Simulation summary

With HSE06+SOC, we obtain for p-type conduction in BaS4O13 (space group C2/c) (remark: The holes are so heavy that they may hop rather than move in bands, which the calculation assumes) a 600 K Seebeck coefficient when doped to 1e+18 carriers per cubic centimeter of 816 μV K⁻¹, a 600 K Seebeck coefficient when doped to 1e+19 carriers per cubic centimeter of 618 μV K⁻¹, a 600 K Seebeck coefficient when doped to 1e+20 carriers per cubic centimeter of 419 μV K⁻¹ and a 600 K Seebeck coefficient when doped to 1e+21 carriers per cubic centimeter of 219 μV K⁻¹.
With HSE06+SOC, we obtain for p-type conduction in ThGa2 (space group I4_1/amd) a 600 K Seebeck coefficient when doped to 1e+18 carriers per cubic centimeter of -2 μV K⁻¹, a 600 K Seebeck coefficient when doped to 1e+19 carriers per cubic centimeter of 8 μV K⁻¹, a 600 K Seebeck coefficient when doped to 1e+20 carriers per cubic centimeter of 87 μV K⁻¹ and a 600 K Seebeck coefficient when doped to 1e+21 carriers per cubic centimeter of 68 μV K⁻¹.
With HSE06+SOC, we obtain for p-type conduction in SbP3O9 (space group Cc) (remark: The holes are so heavy that they may hop rather than move in bands, which the calculation assumes) a 600 K Seebeck coefficient when doped to 1e+18 carriers per cubic centimeter of 778 μV K⁻¹, a 600 K Seebeck coefficient when doped to 1e+19 carriers per cubic centimeter of 580 μV K⁻¹, a 600 K Seebeck coefficient when doped to 1e+20 carriers per cubic centimeter of 381 μV K⁻¹ and a 600 K Seebeck coefficient when doped to 1e+21 carriers per cubic centimeter of 179 μV K⁻¹.
Calculations on p-type conduction in CaSiF6 (space group Fm-3m) with r2SCAN+SOC (remark: The holes are so heavy that they may hop rather than move in bands, which the calculation assumes) yield a 600 K Seebeck coefficient when doped to 1e+18 carriers per cubic centimeter of 893 μV K⁻¹, a 600 K Seebeck coefficient when doped to 1e+19 carriers per cubic centimeter of 694 μV K⁻¹, a 600 K Seebeck coefficient when doped to 1e+20 carriers per cubic centimeter of 496 μV K⁻¹ and a 600 K Seebeck coefficient when doped to 1e+21 carriers per cubic centimeter of 297 μV K⁻¹.
With HSE06+SOC, we obtain for p-type conduction in BaSnV2O8 (space group C2/m) a 600 K Seebeck coefficient when doped to 1e+18 carriers per cubic centimeter of 743 μV K⁻¹, a 600 K Seebeck coefficient when doped to 1e+19 carriers per cubic centimeter of 545 μV K⁻¹, a 600 K Seebeck coefficient when doped to 1e+20 carriers per cubic centimeter of 348 μV K⁻¹ and a 600 K Seebeck coefficient when doped to 1e+21 carriers per cubic centimeter of 162 μV K⁻¹.
Calculations on electrons as charge carriers in DyP (space group Fm-3m) with HSE yield a 600 K Seebeck coefficient when doped to 1e+18 carriers per cubic centimeter of -10 μV K⁻¹, a 600 K Seebeck coefficient when doped to 1e+19 carriers per cubic centimeter of -10 μV K⁻¹, a 600 K Seebeck coefficient when doped to 1e+20 carriers per cubic centimeter of -13 μV K⁻¹ and a 600 K Seebeck coefficient when doped to 1e+21 carriers per cubic centimeter of -29 μV K⁻¹.
With HSE06+SOC, we obtain for p-type conduction in LaTaO4 (space group I4_1/a) a 600 K Seebeck coefficient when doped to 1e+18 carriers per cubic centimeter of 828 μV K⁻¹, a 600 K Seebeck coefficient when doped to 1e+19 carriers per cubic centimeter of 630 μV K⁻¹, a 600 K Seebeck coefficient when doped to 1e+20 carriers per cubic centimeter of 432 μV K⁻¹ and a 600 K Seebeck coefficient when doped to 1e+21 carriers per cubic centimeter of 233 μV K⁻¹.
With HSE06+SOC, we obtain for p-type conduction in Sr4ZrN4 (space group P-1) a 600 K Seebeck coefficient when doped to 1e+18 carriers per cubic centimeter of 705 μV K⁻¹, a 600 K Seebeck coefficient when doped to 1e+19 carriers per cubic centimeter of 507 μV K⁻¹, a 600 K Seebeck coefficient when doped to 1e+20 carriers per cubic centimeter of 311 μV K⁻¹ and a 600 K Seebeck coefficient when doped to 1e+21 carriers per cubic centimeter of 130 μV K⁻¹.